Simulation summary

With r2SCAN, we obtain for cubic BAs in #216 ([111] tensile test at a constant confining pressure of 4 GPa, other stresses relaxed, stress and strain measured from the hydrostatically compressed state) a strain enthalpy at 1% tensile strain of 1.5 meV/atom, a strain enthalpy at 2.5% tensile strain of 9.2 meV/atom, a strain enthalpy at 5% tensile strain of 35.2 meV/atom, a strain enthalpy at 7.5% tensile strain of 75.4 meV/atom, a strain enthalpy at 10% tensile strain of 127.1 meV/atom and a strain enthalpy at 12.5% tensile strain of 187.3 meV/atom. Calculations on cubic InAs in #216 ([111] tensile test at a constant confining pressure of 4 GPa, other stresses relaxed, stress and strain measured from the hydrostatically compressed state) with r2SCAN yield a strain enthalpy at 1% tensile strain of 0.8 meV/atom, a strain enthalpy at 2.5% tensile strain of 5.3 meV/atom, a strain enthalpy at 5% tensile strain of 21.0 meV/atom, a strain enthalpy at 7.5% tensile strain of 46.9 meV/atom, a strain enthalpy at 10% tensile strain of 82.1 meV/atom and a strain enthalpy at 12.5% tensile strain of 125.6 meV/atom.